Simulation summary

[HSE06@PBE] PbCdS2 (#8), -2.25% axial strain along [001] at fixed cross-section: calculated Eg = 1.6 eV
[PBEsol] rutile (titanium dioxide) (remark: without LO-TO splitting): highest Γ-point phonon frequency = 794 1/cm; vs experimental value: highest zone-centre phonon = 826 cm⁻¹ (rutile, Raman-active B2g mode)
[PBE+D3(BJ)] Ta2SiS2 (R-3m), -1% biaxial strain in the (0001) plane: D(E) averaged from about 0.2 eV below to about 0.2 eV above EF = 0.381 states/eV per atom, strain energy Es = 2.338 meV atom⁻¹, mean in-plane normal stress in the tension-positive convention = -1.976 GPa
[PBE] Mn2CuSi2 (#51): largest atomic spin magnetic moment = 1.730 Bohr magnetons